First-principles data

Calculations on one He atom in phosphosilicate glass (PSG) with P:Si = 1:8 (Si32P4O74 model) (saddle-point configuration at one model cell's migration bottleneck, inside a ring containing 9 Si, 1 P and 10 O, centre 2.21 Å from the nearest atom of the guest-free glass, minimum guest–host distance 2.41 Å (He–O)) with r2SCAN+rVV10 (remark: the glass is a bond-switching model) yield a Bader atomic charge Q(He) of -0.02 e, a maximum displacement magnitude among the glass matrix atoms of 0.20 Å and a deformation energy of the glass of 0.03 eV.
Calculations on Cl-atom loss on electron ionization of gaseous GaFCl (products: GaF⁺ + Cl + 2 e⁻) with CCSD(T)//ωB97X-D3(BJ) (remark: not checked against measurements) yield a 0 K thermochemical threshold energy of 12.41 eV.
Calculations on the gas-phase reaction Ru(C6H6) + Si(OH)3(Si(OH)3) → Ru(Si(OH)3)2(C6H6) (second reactant: a molecular model of an oxygen vacancy, which is an Si-Si bond; surface modeled: silica) with PBE0-D3(BJ)//ωB97X-D3(BJ) (ωB97X-V for some structures) (remark: not checked against measurements; the new group bends back onto the metal, which a surface may not allow) yield a ΔH of reaction at 298 K of -276.4 kJ/mol.
With PBEsol, we obtain for an ordered alloy with Ge substituting for 1 of 8 Ga atoms in gallium arsenide (GaAs) in No. 216 (cell formula Ga7GeAs8, SG F-43m, charge 0, tensile axis [111], other σ_ij = 0) a true tensile stress σ at ε = 15% of 11.3 GPa, a true tensile stress σ at ε = 17.5% of 11.7 GPa and a true tensile stress σ at ε = 20% of 11.3 GPa.
Calculations on the reaction Cl* + H* → HCl(g) (recombinative desorption) at an adatom and the nearest rest atom (Ge-Cl and Ge-H) on otherwise clean Ge(111)-2×2 with adatoms (1.66 nm² cell) with HSE06-D3(BJ)//r2SCAN+rVV10 (remark: not checked against measurements) yield a reaction energy ΔE_r to the isolated products of 1.50 eV, a reaction energy to the adsorbed products, before desorption of 1.15 eV and a desorption energy of the volatile product of 0.35 eV.
Calculations on the etch step (*F)(*O)TiF3 → the surface without it + TiF4(g) (TiF4 leaving; once the site has reacted with 4 HF) on clean anatase TiO2(101) (1.16 nm² surface cell) with ωB97M-V//r2SCAN+rVV10 (remark: not checked against measurements) yield an E_rxn to the isolated products of 1.50 eV.
Calculations on the gas-phase ion-pair formation e⁻ + dmp → (CH3)2NCH2CH2⁺ (rearranged) + CH2⁻ + e⁻ (parent molecule: 3-dimethylaminopropyl radical) with B2GP-PLYP-D3(BJ)//ωB97X-D3(BJ) (remark: not checked against measurements) yield a 0 K thermochemical threshold energy of 8.22 eV.
With RPBE//rev-vdW-DF2, we obtain for the elementary step CH2CHCHCH* + * → CH2CHCCH* + H* on Ru(10-15) (remark: not checked against measurements) an energy of reaction with all species adsorbed separately of -0.43 eV.
With ωB97X-D3(BJ), we obtain for gaseous IrO(OH)⁻ (doublet, anion of: hydroxooxoiridium) a charge on the Ir atom from Hirshfeld population analysis (HPA) of -0.28 e, a q_Hirshfeld(terminal O on central Ir) of -0.42 e, an OH group charge (Hirshfeld) of -0.30 e, an Ir Hirshfeld spin population of 0.68, a Hirshfeld ρ_s of the terminal O at the central Ir of 0.27 and an unpaired spin population on the hydroxyl ligand from Hirshfeld analysis of 0.05.
With r2SCAN+rVV10, we obtain for a 4-atom W cluster on TiN(111), with a full layer of O in the places of the next N, and H on one O in three (energetically preferred flat adsorption geometry) (remark: the flat form may be barely stable, or a saddle; an idealized termination) a closest W···W contact within the cluster of 2.46 Å, a shortest distance to a surface O atom of 1.98 Å, a Σq_Bader over the cluster atoms of 1.34 e, a net Hirshfeld spin moment of the cluster of 7.0 Bohr magnetons and an adhesion energy from a single-point free-cluster reference at the supported geometry (positive if bound) of 6.03 eV.
Calculations on an In atom (neighbours O at 2.09, 2.11 and 2.12 Å; nearest metal Zn at 3.13 Å; 2.4 Å from the defect) with the most spin in its sphere at an O vacancy (charge +1; the missing O was bonded to 1 In and 3 Zn; nearest metals Zn at 1.9 Å, Zn at 2.4 Å, In at 2.4 Å, Zn at 2.5 Å and In at 3.3 Å) in amorphous In-Zn-O with In:Zn = 2:1 with r2SCAN (remark: not checked against measurements; a learned potential made the glass; this method's Ga and In couplings were 30 to 70% too small in two measured radicals; the isotropic part lacks core polarization; this form is never the stable one in HSE06) yield a ¹¹⁵In hyperfine tensor average (A_xx + A_yy + A_zz)/3 of 3873 MHz, an A_min(¹¹⁵In) (hyperfine principal value of smallest magnitude) of 3780 MHz, a ¹¹⁵In A-tensor principal value (middle by absolute value) of 3781 MHz and a ¹¹⁵In hyperfine coupling tensor principal component (largest in magnitude) of 4058 MHz.
With HSE06, we obtain for near-interface Sn_Zn plus H in an a-Al2O3/a-InGaZn4O7 stack (in the amorphous InGaZn4O7, 0.3 Å away from interface 1) (remark: one site in one model; its depth differs with its charge; not checked against measurements) a passivation reaction energy referenced to H2 molecules, with the Fermi level at mid-gap of amorphous InGaZn4O7 (negative = exothermic) of -1.32 eV.
With rev-vdW-DF2, we obtain for Ta(NH3)Cl(ads) → Ta(NH3)(ads) + Cl(ads) on ε-TaN(10-11) (N termination) a Ta-Cl bond length in the transition state (breaking bond) of 3.16 Å, a ν‡ (magnitude of the imaginary frequency, fixed slab) of 76 cm-1, a net charge on the adsorbate at the saddle point (Bader partitioning) of 0.51 e and a zero-point vibrational energy correction to the forward reaction barrier of -0.02 eV.
Calculations on the etch step (*O)2SiF2 + FNO(g) → (*O)SiF3 + *ONO (FNO breaking the Si-O back bond; once the site has reacted with 1 HF) on α-cristobalite SiO2(101) surface with a coverage of 4.9 F/nm² (1.63 nm² surface cell) with HSE06-D3(BJ)//r2SCAN+rVV10 (remark: not checked against measurements) yield a reactant adsorption energy (negative if bound) of -0.13 eV, an energy change on forming the product from the separated reactants of -0.06 eV and a relative energy of the product at the best site found (separated reactants as zero) of -0.20 eV.
With rev-vdW-DF2, we obtain for Al(CH3CH(CH2)CH3) adsorbed on Al/Sc-terminated Al3Sc(111) precovered with 13.8 Al per nm² (1.16 nm² cell) a shortest aluminum-aluminum bond from adsorbate to surface of 2.59 Å, a d_Al–C of the adsorbed species of 1.99 Å and a longest intra-adsorbate C-C bond length of 1.54 Å.
Calculations on Mg incorporated on the Ti sublattice (Mg(Ti)) in antiferrodistortive strontium titanate (charge -1, spin 1/2, about C1 symmetry, nucleus: O with 2 Ti at 1.88 to 2.03 Å and 2 Sr at 2.63 to 2.66 Å, 2.77 Å from the atom with the most spin) with DD-PBE0 on HSE06 geometries (remark: this charge is never the stable one; some of the distortion may be the host's own) yield an isotropic hyperfine parameter a for ¹⁷O of -1.49 MHz, an axial component of the ¹⁷O hyperfine tensor, (A∥ − A_iso)/2 of -3.37 MHz, an eQV_zz/h at the ¹⁷O nucleus of -1.12 MHz and a Voronoi atomic spin population ρ of 0.017 electrons.
With ωB97M-V//ωB97X-D3(BJ), we obtain for gaseous PCl2Br (name: bromodichlorophosphine) a P 3p component of the MO hosting the attached electron after geometry relaxation of the anion of 66 %, a Cl 3p component of the MO hosting the attached electron after geometry relaxation of the anion of 19 %, a Br 4p component of the MO hosting the attached electron after geometry relaxation of the anion of 12 % and a r.m.s. radius of the attached electron's orbital in the geometry-optimised anion of 1.9 Å.
With r2SCAN, we obtain for a Ga atom (bonded to 5 O; to 4 O without the defect; 2.41 Å from the defect) at interstitial H (charge +1; as a hydroxyl; nearest metals Ga at 2.4 Å, Ga at 2.5 Å, Ga at 2.8 Å, Ga at 3.3 Å and Ga at 3.3 Å) in Ga2O3 (amorphous) (remark: such values missed their lab check; a learned potential made the glass; includes a lasting rearrangement of the glass; the sign means little, as η is near 1) a NQCC C_Q for Ga-71 of -20.1 MHz and a quadrupolar asymmetry parameter η_Q of 0.96.
With transition-state theory on r2SCAN+rVV10, we obtain for one H2 molecule in amorphous phase of Nb2O5 (at one cell's limiting aperture, a ring window of 5 Nb and 5 O atoms, centered 1.75 Å from the closest atom of the undeformed glass, nearest contact H–O 2.12 Å) (remark: not checked against measurements; a learned potential made the glass; uncertain by an order of magnitude or more; a real film may be far more permeable) a log₁₀[P/(mol m⁻¹ s⁻¹ Pa⁻¹)] (that cell, dilute gas, 25 °C) of -31.9, a log₁₀[P/(mol m⁻¹ s⁻¹ Pa⁻¹)] (that cell, dilute gas, 200 °C) of -25.0 and a log₁₀[P/(mol m⁻¹ s⁻¹ Pa⁻¹)] (that cell, dilute gas, 400 °C) of -21.5.
Calculations on AlN (wurtzite), Yb content 4.17% of cation sites (cell and ions relaxed to zero stress, single Al46Yb2N48 SQS cell) with r2SCAN+rVV10 yield a volume per cation of 21.20 Å3, a c/a lattice parameter ratio of 1.597 and a u_avg (wurtzite internal parameter) of 0.3825.
Calculations on an O atom (bonded to 1 In, 1 Ga and 1 Zn at 1.81 to 2.13 Å) in InGaZnO4 (amorphous, low density, 4.75 g/cm³) (non-defective cell, melt-quench realization 8) with r2SCAN with semicore states (remark: such values missed their lab check; a learned potential made the glass) yield a C_Q(¹⁷O) of 5.71 MHz.
With r2SCAN, we obtain for Tl interstitial in hydrogenated amorphous silicon carbonitride (a-SiCN:H, 39 at.% H) (q = 0, average of the lowest-energy sites of the cells) (remark: the glass is a bond-switching model) an atoms-in-molecules (AIM) charge on Tl of 0.22 e and a total spin moment of the cell of 1 Bohr magnetons.
With PBE0-D3(BJ)//ωB97X-D3(BJ), we obtain for the gas-phase ion-pair formation e⁻ + Cu(acac)(OH2) → Cu(OH2)⁺ + acac⁻ + e⁻ (acac: acetylacetonato) (remark: not checked against measurements) a 0 K thermochemical threshold energy of 7.41 eV.
Calculations on B on Si's site next to Sb on Si's site in diamond cubic Si in Fd-3m (in its lowest form at each charge) with HSE06 yield a formation energy relative to the unstrained crystal at -1.5% hydrostatic volume strain, defect charge 0 of -57 meV, a formation energy relative to the unstrained crystal at +1.5% hydrostatic volume strain, defect charge 0 of 54 meV, a formation energy relative to the unstrained crystal at -2% biaxial strain in the (001) plane, most stable orientation, defect charge 0 of -96 meV, a formation energy relative to the unstrained crystal at +2% biaxial strain in the (001) plane, most stable orientation, defect charge 0 of 88 meV, a formation enthalpy change of the defect in charge state 0 with uniaxial loading along [110] to -1% strain, preferred orientation of -27 meV and a formation enthalpy change of the defect in charge state 0 with uniaxial loading along [110] to +1% strain, preferred orientation of 16 meV.